{"formula": "Mo(110) (one adatom)", "case": "reaction Mo(CO)3* + CO(g) → Mo(CO)4* at the added Mo atom (originally bonded to 4 Mo), 1.75 nm² supercell", "xc": "r2SCAN+rVV10", "remark": "not checked against measurements; a state may be metastable; a structure isn't fully relaxed", "reaction energy for uptake of the ligand [eV]": -1.54}
{"formula": "ZrF4(100) in the β phase", "case": "reaction Zr(CH3)* + F* + CH4(g) → Zr(CH3)2* + HF(g) at a top Zr atom (originally bonded to 6 F), 1.54 nm² supercell", "xc": "HSE06-D3(BJ)//r2SCAN+rVV10", "remark": "not checked against measurements", "reaction energy for uptake of the ligand [eV]": 2.48}
{"formula": "Cl-terminated (-111) surface of monoclinic HfO2 with 9.2 Cl atoms per nm²", "case": "reaction Hf* + Cl* + Hdmae(g) → Hf(dmae)* + HCl(g) (dmae = 2-dimethylaminoethoxide) at a top Hf atom (originally bonded to 4 O and 3 Cl), 1.31 nm² supercell", "xc": "RPBE//r2SCAN+rVV10", "remark": "not checked against measurements; includes the strain of a crowded layer; may include a rearrangement of the surface", "reaction energy for uptake of the ligand [eV]": -2.32}
{"formula": "(01-12) surface of α-AlF3 at its pentacoordinate site", "case": "reaction Al* + F* + SiCl4(g) → AlCl* + SiFCl3(g) at a top Al atom (originally bonded to 5 F), 1.92 nm² supercell", "xc": "HSE06-D3(BJ)//r2SCAN+rVV10", "remark": "not checked against measurements; a state may be metastable", "reaction energy for uptake of the ligand [eV]": 0.47}